Simulation summary

H_i close to the Ge(001)–Al2O3 boundary, 0.5 Å into the amorphous Al2O3 from interface 2, the lower (001) face of Ge against Al2O3, bonded to 1 O at charge +1, bonded to 1 O at charge -1; hybrid DFT (HSE06) (remark: one site in one model; one charge is only metastable; the H stays a proton, with its electrons on the stack's own atoms; not converged with the cell's size; this method missed its lab check; includes rebonding); vertical level above valence band of Ge (charge 0 to -1): 0.46 eV; relaxation energy after the vertical transition (charge 0 to -1): 1.03 eV; mass-weighted displacement ΔQ between the charge states (0/-1): 19.0 amu^½ Å
substitutional defect Si_S in an unsupported GaS sheet one monolayer thick; r2SCAN+rVV10 (remark: a lower bound, as the guest's own compounds aren't counted; not checked against measurements); formation energy when neutral (Ga-rich, with Si from diamond-structure Si): 2.13 eV; formation energy when neutral (S-rich, with Si from diamond-structure Si): 3.59 eV
cubic gallium phosphide (GaP) (space group F-43m, no. 216), Li_i at the P-terminated core of the Lomer dislocation, Burgers vector 1/2⟨110⟩, line along ⟨110⟩, glide plane (001), core structure: 5/7 ring, one defect per 15.4 Å of line; HSE06 on r2SCAN geometries (remark: not checked against measurements; includes the potential of a charged line, which depends on the cell; the crystal between the cell's cores is strongly sheared); transition level above the bulk valence band (+1/-1, at the core): 1.09 eV
uncovered (111) face of rhodium, surface Rh atom (bonded to 9 Rh, and to C of the adsorbate; 0.1 Å above the adsorbate-free surface's top heavy atom) beside the adsorbed product of the step OMe* → O* + CH3* (earlier: OMe is adsorbed alone), coverage 1.01 per nm²; r2SCAN+rVV10 (remark: the product may have lower forms); shortest bond length Rh-Rh: 2.65 Å; longest bond length Rh-Rh: 2.74 Å; bond length Rh-C (to the adsorbate): 2.10 Å